DFT results

compound; system; method; remark; energy relative to the wurtzite phase [meV per formula unit]
ZnO:La with compensating cation vacancies, layered hexagonal with the layers fixed flat, cation-site fractions 4.17% La and 2.08% vacant; zero stress, one Zn45La2O48 special quasirandom structure (SQS); HSE06 on r²SCAN+rVV10 geometries; not checked against measurements; 138.4
zinc blende ZnO with Mn on 16.7% of the cation sites; stress-free, one quasi-random Zn40Mn8O48 cell; LDA; "not checked against measurements; a structure has almost no gap, so the k-mesh may be too coarse; an electronic state is unsure"; 9.5
zb-AlN:Sr,Zr with Sr on 12.5% and Zr on 12.5% of cation sites; zero stress, one Al36Sr6Zr6N48 special quasirandom structure (SQS); PBEsol; not checked against measurements; 70.6
Ca-substituted ZnO in the zinc blende structure, with a Ca cation site fraction of 16.7%; zero stress, one Zn40Ca8O48 special quasirandom structure (SQS); r2SCAN; not checked against measurements; 33.4
zb-AlN:Sr,Si with Sr on 4.17% and Si on 4.17% of cation sites; zero stress, one Al44Sr2Si2N48 special quasirandom structure (SQS); r2SCAN; not checked against measurements; 66.8
Sr-substituted Zn0.67Mg0.33O in the layered hexagonal phase, kept flat, with Sr at 4.17% cation-site occupancy; zero stress, one Zn30Mg16Sr2O48 special quasirandom structure (SQS); r2SCAN; not checked against measurements; 66.8
Al0.75Sc0.25N:Si,C (rock salt, Si cation fraction 4.17%, C anion fraction 4.17%); zero stress, one Al34Sc12Si2C2N46 special quasirandom structure (SQS); HSE06 on r²SCAN+rVV10 geometries; the same calculation in r2SCAN+rVV10 missed its lab check; 210.2
zb-GaN:Mg,Sn with Mg on 8.33% and Sn on 8.33% of cation sites; zero stress, one Ga40Mg4Sn4N48 special quasirandom structure (SQS); r2SCAN; not checked against measurements; 6.0
layered hexagonal (held flat) AlN with P on 2.08% of the anion sites; stress-free, Al48PN47 cell; HSE06 on r²SCAN+rVV10 geometries; not checked against measurements; 242.5
rock salt AlN with B on 8.33% of the cation sites and Gd on 8.33% of the cation sites; stress-free, one quasi-random Al40B4Gd4N48 cell; HSE06 on r²SCAN+rVV10 geometries; the same calculation in r2SCAN+rVV10 missed its lab check; 362.1
rock salt-type AlN:B,Lu (4.17% B, 4.17% Lu, relative to all cations); zero stress, one Al44B2Lu2N48 special quasirandom structure (SQS); r2SCAN; the same calculation in r2SCAN+rVV10 missed its lab check; 377.0
rock salt-type ZnO:Na,Al (25% Na, 25% Al, relative to all cations); zero stress, one Zn24Na12Al12O48 special quasirandom structure (SQS); LDA; the same calculation in r2SCAN+rVV10 missed its lab check; -57.5
rock salt AlN with As on 4.17% of the anion sites; no external stress, supercell composition Al48N46As2; HSE06 on r²SCAN+rVV10 geometries; the same calculation in r2SCAN+rVV10 missed its lab check; 421.9
zb-AlN:Mg,Zr with Mg on 25% and Zr on 25% of cation sites; zero stress, one Al24Mg12Zr12N48 special quasirandom structure (SQS); r²SCAN+rVV10; not checked against measurements; -30.8
Ca-substituted Zn0.67Mg0.33O in the layered hexagonal phase, kept flat, with Ca at 8.33% cation-site occupancy; zero stress, one Zn28Mg16Ca4O48 special quasirandom structure (SQS); LDA; not checked against measurements; 33.4
AlN:Be,Zr (12.5 and 12.5 cat%, respectively), layered hexagonal structure with the layers fixed flat; zero stress, one Al36Be6Zr6N48 special quasirandom structure (SQS); HSE06 on r²SCAN+rVV10 geometries; not checked against measurements; 167.2
zb-GaN:Be,Si with Be on 4.17% and Si on 4.17% of cation sites; zero stress, one Ga44Be2Si2N48 special quasirandom structure (SQS); r²SCAN+rVV10; not checked against measurements; 17.3
Mn-doped rocksalt ZnO with 25% of the cation sites substituted; zero stress, one Zn36Mn12O48 special quasirandom structure (SQS); HSE06 on r²SCAN+rVV10 geometries; "the same calculation in r2SCAN+rVV10 missed its lab check; an electronic state is unsure; a structure has almost no gap, so the k-mesh may be too coarse"; 200.2
zb-GaN:Mg,Ta with Mg on 8.33% and Ta on 4.17% of cation sites; zero stress, one Ga42Mg4Ta2N48 special quasirandom structure (SQS); PBEsol; not checked against measurements; 49.8
rock salt AlN with Li on 12.5% of the cation sites and Hf on 25% of the cation sites; stress-free, one quasi-random Al30Hf12Li6N48 cell; LDA; the same calculation in r2SCAN+rVV10 missed its lab check; -10.0
rock salt ZnO with La on 8.33% of the cation sites and compensating vacancies on 4.17% of the cation sites; stress-free, one quasi-random Zn42La4O48 cell; r2SCAN; the same calculation in r2SCAN+rVV10 missed its lab check; 169.9
layered hexagonal (held flat) AlN with Mg on 37.5% of the cation sites and W on 12.5% of the cation sites; stress-free, one quasi-random Al24Mg18W6N48 cell; LDA; "not checked against measurements; a structure has almost no gap, so the k-mesh may be too coarse; sensitive to the k-mesh or electronic state"; -17.4
zincblende Al0.67Sc0.33N with 4.17% of the cations replaced by Hf and 4.17% of the anions by C; zero stress, one Al30Sc16Hf2C2N46 special quasirandom structure (SQS); r2SCAN; not checked against measurements; 124.5
Sr-doped rocksalt Zn0.67Mg0.33O with 16.7% of the cation sites substituted; zero stress, one Zn24Mg16Sr8O48 special quasirandom structure (SQS); PBEsol; the same calculation in r2SCAN+rVV10 missed its lab check; 67.4